Computed values

With B1WC, we obtain for BaSr2O (space group Fd-3m) (remark: doubtful) a calculated width of the largest electronic gap close to EF of 0.264 eV and a calculated HOMO-LUMO energy gap ΔEHL of 0.264 eV. With r2SCAN, we obtain for As_Al in tialite (aluminum titanate) (1 in every 12 substituted) a substitutional energy of 7.05 eV. With SevenNet-0+D3(BJ) (machine-learned potential), we obtain for Mg_Ga^0 in MgZnGa2Al2O8 (space group Imm2) (vs. pure elements, 28 atoms/cell) an E_form of -0.16 eV. Calculations on Ti_Si in A15 trimolybdenum silicide (1 in every 8 substituted) with PET-OMat-S (machine-learned potential) yield a substitutional energy of 0.98 eV. Calculations on the (010) surface of Cd4SSe3 (space group C2/m) (7.9 Å film) with HSE12s yield a calculated band gap of 0.95 eV. Calculations on Sr_Zn^0 in SrMg2Zn2 (space group I4/mmm) (25-atom supercell) with PBEsol yield a density of states within about 0.4 eV of the Fermi energy of 0.593 states/eV per atom. With HSE06, we obtain for Ba4HfO6 (space group R-3c) a calculated width of the largest electronic gap close to EF of 4.513 eV and a calculated HOMO-LUMO energy gap ΔEHL of 4.513 eV. With HSE06, we obtain for a (101) slab of MoPt3Cu2 (space group P4/mmm) (t_film = 8.0 Å) a density of states within about 0.2 eV of the Fermi energy of 0.474 states/eV per atom. With PBEsol, we obtain for a (110) slab of Mn2FeSn (space group F-43m) (t_film = 8.4 Å) an electron work function of 4.47 eV. Calculations on W_Sc (10-fold site) in Sc3Pd2 (space group R-3) (1 in every 18 substituted) with r2SCAN yield a substitutional energy of 2.73 eV. With HSE06, we obtain for a (110) slab of vacancy-ordered double perovskite rubidium hexabromopalladate (t_film = 3.6 Å) an E_surf of 0.11 J m⁻². With r2SCAN, we obtain for Be_Ir in iridium oxide (space group P4_2/mnm) (1 in every 8 substituted) a density of states within about 0.4 eV of the Fermi energy of 0.430 states/eV per atom.